{"compound": "(001) MnP-type NiSi surface", "system": "8.3-Å-thick slab", "observed": "NiSi (Pnma): work function = 4.82 eV", "method": "DFT (PBEsol)", "work function [eV]": 4.5}
{"compound": "(11-20) intermetallic RuCoNi surface", "space_group": "P3m1", "system": "3.8-Å-thick slab", "method": "DFT (PBEsol)", "density of states within about 0.2 eV of the Fermi level [states/eV per atom]": 1.610, "spin polarisation near the Fermi level [%]": -26.78, "largest spin moment on one atom [μB]": 1.715}
{"compound": "(010) β-LiAsSe2 surface", "system": "5.4-Å-thick slab", "method": "revPBE+D3(BJ)", "electron affinity [eV]": 4.2}
{"compound": "(110) intermetallic MnZn surface", "space_group": "Pm-3m", "system": "8.3-Å-thick slab", "method": "DFT (LDA)", "magnetic moment [μB/atom]": 1.5}
{"compound": "In2TeSe", "space_group": "R3m", "method": "PBE+D4", "volume [Å³/atom]": 32}
{"compound": "hafnium titanium silicide (HfTiSi4)", "space_group": "F222", "system": "(110) slab, 8.5-Å-thick slab", "method": "DFT (PBE)", "density of states within about 0.2 eV of the Fermi level [states/eV per atom]": 0.615}
{"compound": "Sb4SeTe5", "space_group": "P2/m", "method": "PBE+D3(BJ)", "volume [Å³/atom]": 31}
{"compound": "Rb2Pd3Se4", "space_group": "Fddd", "system": "(010) surface, 8.3 Å film", "method": "DFT (PBEsol)", "mean distance to the nearest neighbour [Å]": 2.638, "distance between the film's outermost nuclei [Å]": 6.875, "shortest distance between two atoms [Å]": 2.365}
{"compound": "(111) antifluorite Mg2Sn surface", "system": "11.8-Å-thick slab", "observed": "bulk Mg2Sn (Fm-3m): smallest direct gap = 1.2 eV", "method": "DFT (PBE)", "remark": "doubtful: the gap is so narrow that the bands may be crossed or inverted", "computed smallest direct gap [eV]": 0.894}
{"compound": "CaCdF4", "space_group": "C2/m", "method": "SevenNet-l3i5 (machine-learned potential)", "lowest optical phonon at the zone centre (negative if imaginary) [cm⁻¹]": 83.21}
{"compound": "(11-20) intermetallic ScNb surface", "space_group": "P-6m2", "system": "9.2-Å-thick slab", "method": "DFT (PBE)", "density of states within about 0.2 eV of the Fermi level [states/eV per atom]": 1.350}
{"compound": "Ge5SiN8", "space_group": "R-3m", "system": "Bi on the Ge site (BiGe) (4-fold site), 1 out of 10", "method": "AM05", "remark": "doubtful", "net spin moment of the cell [μB]": 0.238, "largest spin moment on one atom [μB]": 0.039}
{"compound": "barium gallium selenide (BaGa4Se7)", "space_group": "Pc", "system": "neutral Se vacancy (VSe) (site 4 of 7), supercell size: 24 atoms", "method": "DFT (r2SCAN)", "mean outward shift of the defect site's first shell of neighbours [Å]": -0.185, "largest shift of a host atom [Å]": 0.640}
{"compound": "SiP", "system": "neutral Si-on-P antisite (SiP) (site 3 of 3) in a sheet, supercell size: 36 atoms", "method": "SCAN", "net spin moment of the cell [μB]": 1, "largest spin moment on one atom [μB]": 0.226}
{"compound": "WN", "space_group": "P63mc", "system": "(10-10) surface, 5.1 Å film", "method": "rev-vdW-DF2", "remark": "doubtful", "density of states within about 0.4 eV of the Fermi level [states/eV per atom]": 0.793}
{"compound": "manganese phosphide (MnP)", "system": "(100)-cut slab, approximately 8 Å thick", "method": "hybrid DFT (HSE06)", "computed band gap [eV]": 0.0}
{"compound": "yttrium manganese aluminum antimonide (Y2Mn2AlSb)", "space_group": "Amm2", "system": "(010) slab, 7.9-Å-thick slab", "method": "DFT (r2SCAN)", "remark": "doubtful: it includes the strain energy of another functional's geometry", "surface energy [J/m2]": 1.4}
{"compound": "nickel thallium sulfide (Ni2TlS2)", "space_group": "I4/mmm", "system": "(101) slab, 3.6-Å-thick slab", "method": "DFT (r2SCAN)", "work function [eV]": 4.6}
{"compound": "GeSb2Se4", "space_group": "R3m", "system": "neutral Sb vacancy (site 1 of 2), 28-atom cell, from the pure elements", "method": "vdW-DF", "remark": "doubtful: it includes the strain energy of another functional's geometry", "formation energy [eV]": 0.7}
{"compound": "Sb4Se5S", "system": "sheet", "method": "DFT (r2SCAN)", "remark": "doubtful: it includes the strain energy of another functional's geometry", "formation energy [eV/atom]": -0.2}
{"compound": "yttrium aluminum silicide (Y2AlSi2)", "space_group": "C2/m", "system": "Zn on the Si site (ZnSi), 1 out of 14", "method": "DFT (r2SCAN)", "lattice constant a [Å]": 7.008, "lattice constant b [Å]": 8.785, "lattice constant c [Å]": 4.087, "mean distance from the doped site to its 3 nearest neighbours [Å]": 2.531, "change in volume per atom [%]": 0.383}
{"compound": "Zr2CSn MAX phase", "system": "neutral Sn vacancy (VSn), 32-atom supercell, referenced to the pure elements", "method": "MACE-MPA-0 (machine-learned potential)", "formation energy [eV]": 2.1}
{"compound": "Cd3Zn2S3Se2", "space_group": "R3m", "method": "AM05", "computed smallest direct gap [eV]": 0.893}
{"compound": "(0001) A-type Lu2O3 surface", "system": "5.7-Å-thick slab", "observed": "bulk Lu2O3 (Ia-3): band gap = 5.5 eV", "method": "PBE+D3(BJ)", "computed smallest direct gap [eV]": 3.694}